Calculated properties

compound  symmetry  system  theory  remark  result
WTi  P42/mmc  -  PBEsol+DMFT  -  largest lasting moment of a d shell in the paramagnet 0.129 μB; largest instantaneous moment of a d shell 1.618 μB; mass enhancement of the quasiparticles 1.112
La₂InFeO₆  R3̄, rhombohedral  -  PBEsol+DMFT  not the ground state  largest lasting moment of a d shell in the paramagnet 4.688 μB; largest instantaneous moment of a d shell 4.717 μB
SnMo₂S₅Se  Cm, monoclinic  -  PBEsol+DMFT  -  largest lasting moment of a d shell in the paramagnet 0.000 μB; largest instantaneous moment of a d shell 1.722 μB
LaCoAl  C2/m, monoclinic  -  PBEsol+DMFT  -  largest lasting moment of a d shell in the paramagnet 0.157 μB; largest instantaneous moment of a d shell 1.403 μB; mass enhancement of the quasiparticles 1.240
Ta₂CoAl₃  R3̄m, rhombohedral  -  PBEsol+DMFT  -  largest lasting moment of a d shell in the paramagnet 0.245 μB; largest instantaneous moment of a d shell 1.401 μB; mass enhancement of the quasiparticles 1.187
Fe₆ZnGe  P4/mmm, tetragonal  -  PBEsol+DMFT  -  largest lasting moment of a d shell in the paramagnet 1.865 μB; largest instantaneous moment of a d shell 2.355 μB
MoWSi₂C₄  P3m1, trigonal  -  PBEsol+DMFT  -  largest lasting moment of a d shell in the paramagnet 0.165 μB; largest instantaneous moment of a d shell 1.748 μB; mass enhancement of the quasiparticles 1.077
RuPt₄  I4/m, tetragonal  -  PBEsol+DMFT  -  largest lasting moment of a d shell in the paramagnet 0.360 μB; largest instantaneous moment of a d shell 1.639 μB; mass enhancement of the quasiparticles 1.123
RhInO4  P21/c  -  PBEsol+DMFT  -  largest lasting moment of a d shell in the paramagnet 0.522 μB; largest instantaneous moment of a d shell 1.555 μB; mass enhancement of the quasiparticles 1.364
FeScF₆  R3̄, rhombohedral  -  PBEsol+DMFT  -  largest lasting moment of a d shell in the paramagnet 4.806 μB; largest instantaneous moment of a d shell 4.824 μB
Ir₂RhCu  P4mm, tetragonal  -  PBEsol+DMFT  -  largest lasting moment of a d shell in the paramagnet 0.074 μB; largest instantaneous moment of a d shell 1.253 μB; mass enhancement of the quasiparticles 1.055
WRu₃Al₂  P4/mmm, tetragonal  (100) in-plane biaxial strain of +2%  PBEsol+DMFT  -  largest lasting moment of a d shell in the paramagnet 0.055 μB; largest instantaneous moment of a d shell 1.486 μB; mass enhancement of the quasiparticles 1.095